Stillinger-Weber (force field) predicts that Cd2Zn2SeTe3 (space group No. 160) has a Hill shear modulus of 21.79 GPa, a Hill Young's modulus EH of 57.14 GPa, a C11 of 80.51 GPa, a C12 of 36.33 GPa, a C13 of 33.42 GPa and a C33 of 86.37 GPa.
PET-OMat-S (machine-learned potential) gives NbV3Pd8 (space group C2/m) a Hill shear modulus of 73.25 GPa, a Hill Young's modulus EH of 193.9 GPa, a polycrystalline Poisson's ratio ν (Hill average) of 0.323, a polycrystalline longitudinal sound velocity of 5.236 km/s, a shear sound speed (polycrystalline) of 2.676 km/s and a Debye temperature from elastic constants of 363.2 K.
PET-OMAD-S (machine-learned potential) predicts that ordered Mo0.375W0.625 (space group No. 25) has a Hill shear modulus of 112.8 GPa, a Hill Young's modulus EH of 299.2 GPa, a polycrystalline Poisson's ratio ν (Hill average) of 0.326, a polycrystalline longitudinal sound velocity of 5.253 km/s, a shear sound speed (polycrystalline) of 2.667 km/s and a Debye temperature from elastic constants of 354.7 K.
MACE-MPA-0 (machine-learned potential) gives W2Si3C5 (space group P3m1) a Hill shear modulus of 102.5 GPa, a Hill Young's modulus EH of 260.1 GPa, a C11 of 328.6 GPa, a C12 of 91.81 GPa, a C13 of 120.3 GPa and a C33 of 375.8 GPa.
PBEsol predicts that InAlGa2Sb4 (space group No. 82) has a Hill shear modulus of 27.66 GPa, a Hill Young's modulus EH of 70.04 GPa, a highest zone-center phonon frequency of the computed cell of 297.6 cm-1, an enthalpy of mixing ΔH_mix from the I-42m end members InAl3Sb4 and InGa3Sb4 of 1.507 meV atom⁻¹, a polycrystalline Poisson's ratio ν (Hill average) of 0.266 and an empirically predicted hardness HV of 4.177 GPa.
PET-MAD-S 1.6 (machine-learned potential) predicts that Ga5AlN5As (space group No. 156) has a Hill shear modulus of 75.81 GPa, a Hill Young's modulus EH of 194.9 GPa, a C11 of 243.3 GPa, a C12 of 107.5 GPa, a C13 of 87.46 GPa and a C33 of 314.3 GPa.
r²SCAN gives BaRaTe6 (space group No. 81) a Hill shear modulus of 16.70 GPa, a Hill Young's modulus EH of 41.12 GPa, a highest zone-center phonon frequency of the computed cell of 168.6 cm-1, an enthalpy of mixing ΔH_mix from the P-421m end members RaTe3 and BaTe3 of 0.342 meV atom⁻¹, a polycrystalline Poisson's ratio ν (Hill average) of 0.231 and a polycrystalline longitudinal sound velocity of 2.751 km/s.
PET-OMAD-S (machine-learned potential) predicts that Y6AlSn (space group No. 123) has a Hill shear modulus of 33.64 GPa, a Hill Young's modulus EH of 82.46 GPa, a C11 of 84.29 GPa, a C12 of 33.67 GPa, a C13 of 32.94 GPa and a C33 of 83.23 GPa.
MACE-MPA-0 (machine-learned potential) gives Lu2Hf2O5Se2 (space group No. 139) a Hill shear modulus of 55.98 GPa, a Hill Young's modulus EH of 147.3 GPa, a C11 of 215.1 GPa, a C12 of 71.43 GPa, a C13 of 96.80 GPa and a C33 of 249.9 GPa.
PET-OMat-S (machine-learned potential) predicts that Ga2Te2S (space group Cc) has a Hill shear modulus of 13.56 GPa, a Hill Young's modulus EH of 32.74 GPa, a highest zone-center phonon frequency of the computed cell of 319.7 cm-1, an enthalpy of mixing ΔH_mix from the I41md end members Ga2S3 and Ga2Te3 of -10.17 meV atom⁻¹, a polycrystalline Poisson's ratio ν (Hill average) of 0.207 and a polycrystalline longitudinal sound velocity of 2.851 km/s.
SevenNet-l3i5 (machine-learned potential) gives VPd5 (space group No. 65) a Hill shear modulus of 49.28 GPa, a Hill Young's modulus EH of 133.4 GPa, a polycrystalline Poisson's ratio ν (Hill average) of 0.354, a polycrystalline longitudinal sound velocity of 4.506 km/s, a shear sound speed (polycrystalline) of 2.142 km/s and a Debye temperature from elastic constants of 290.7 K.
PBEsol predicts that MgHg4SSeTe3 (space group Cm) has a Hill shear modulus of 14.23 GPa, a Hill Young's modulus EH of 38.57 GPa, a polycrystalline Poisson's ratio ν (Hill average) of 0.355, a polycrystalline longitudinal sound velocity of 2.978 km/s, a shear sound speed (polycrystalline) of 1.412 km/s and a Debye temperature from elastic constants of 151.0 K.
PET-MAD-S 1.6 (machine-learned potential) gives MgAuAs (space group No. 186) a Hill shear modulus of 15.08 GPa, a Hill Young's modulus EH of 42.46 GPa, a C11 of 111.3 GPa, a C12 of 102.6 GPa, a C13 of 42.52 GPa and a C33 of 107.8 GPa.
PBEsol gives Cs2AcLaSeS3 (space group No. 6) a Hill shear modulus of 19.87 GPa, a Hill Young's modulus EH of 50.55 GPa, a highest zone-center phonon frequency of the computed cell of 232.1 cm-1, an enthalpy of mixing ΔH_mix from the P2/m end members Cs2AcLaS4 and Cs2AcLaSe4 of 1.174 meV atom⁻¹, a polycrystalline Poisson's ratio ν (Hill average) of 0.272 and a polycrystalline longitudinal sound velocity of 3.563 km/s.
MACE-MPA-0 (machine-learned potential) predicts that L12 Pd3Cu has a Hill shear modulus of 54.92 GPa, a Hill Young's modulus EH of 147.3 GPa, a C11 of 195.4 GPa, a C12 of 134.4 GPa, a C44 of 81.45 GPa and a polycrystalline Poisson's ratio ν (Hill average) of 0.341.
PBEsol gives CdZn3TeS3 (space group No. 38) a Hill shear modulus of 24.27 GPa, a Hill Young's modulus EH of 64.36 GPa, a highest zone-center phonon frequency of the computed cell of 297.6 cm-1, an enthalpy of mixing ΔH_mix from the Amm2 end members CdZn3S4 and CdZn3Te4 of 82.82 meV atom⁻¹, a polycrystalline Poisson's ratio ν (Hill average) of 0.326 and a polycrystalline longitudinal sound velocity of 4.386 km/s.
PET-MAD-S 1.6+D3(BJ) (machine-learned potential) gives KLi2F3 (space group Immm) a Hill shear modulus of 31.60 GPa, a Hill Young's modulus EH of 79.72 GPa, a polycrystalline Poisson's ratio ν (Hill average) of 0.261, a polycrystalline longitudinal sound velocity of 5.987 km/s, a shear sound speed (polycrystalline) of 3.403 km/s and a Debye temperature from elastic constants of 504.1 K.
PET-OMat-S (machine-learned potential) predicts that Y5Co4Cu (space group No. 123) has a Hill shear modulus of 37.86 GPa, a Hill Young's modulus EH of 98.48 GPa, a C11 of 143.4 GPa, a C12 of 51.12 GPa, a C13 of 51.55 GPa and a C33 of 145.1 GPa.
PET-OMAD-S (machine-learned potential) gives B2 ScPt (space group Pm-3m) a Hill shear modulus of 40.79 GPa, a Hill Young's modulus EH of 111.3 GPa, a C11 of 168.4 GPa, a C12 of 121.6 GPa, a C44 of 59.24 GPa and a polycrystalline Poisson's ratio ν (Hill average) of 0.365.
MACE-MPA-0 (machine-learned potential) gives ScAu2Zn (space group No. 123) a Hill shear modulus of 28.91 GPa, a Hill Young's modulus EH of 78.84 GPa, a C11 of 125.4 GPa, a C12 of 87.19 GPa, a C13 of 85.35 GPa and a C33 of 105.5 GPa.
rVV10 predicts that TiW2O8 (space group No. 12) has a Hill shear modulus of 33.10 GPa, a Hill Young's modulus EH of 74.57 GPa and a polycrystalline Poisson's ratio ν (Hill average) of 0.127.
PBEsol predicts that layered hexagonal MgMoN2 has a Hill shear modulus of 198.4 GPa, a Hill Young's modulus EH of 475.6 GPa, a C11 of 566.7 GPa, a C12 of 166.9 GPa and a C13 of 93.63 GPa.
LDA gives NaGaPbO4 (space group I-4) (remark: doubtful: it relaxed to a cell whose proportions differ from the given one's by over 8%) a Hill shear modulus of 8.86 GPa, a Hill Young's modulus EH of 24.58 GPa, a C11 of 89.06 GPa, a C12 of 34.47 GPa, a C13 of 27.54 GPa and a C33 of 30.03 GPa.
PET-OMAD-S (machine-learned potential) gives Ga3Al2PSb4 (space group No. 160) a Hill shear modulus of 28.06 GPa, a Hill Young's modulus EH of 71.54 GPa, a C11 of 93.67 GPa, a C12 of 33.13 GPa, a C13 of 28.86 GPa and a C33 of 107.7 GPa.